r2SCAN run on Cu1 Ga3 Ir4 La2 in P-4m2 finished: Cu 3d electron count per atom (filled states) = 9.7, centre of gravity of the occupied Cu 3d states with respect to the Fermi energy = -2.70 eV, Ga 4s electron count per atom (filled states) = 1.2, centre of gravity of the occupied Ga 4s states with respect to the Fermi energy = -7.10 eV, Ga 4p electron count per atom (filled states) = 2.2, centre of gravity of the occupied Ga 4p states with respect to the Fermi energy = -3.36 eV
r2SCAN+rVV10 run on Br2 I4 Pt1 Rb2 in I4/mmm finished: closest Pt–Br contact distance = 2.49 Å, closest Pt–I contact distance = 2.68 Å, closest Rb–I contact distance = 3.85 Å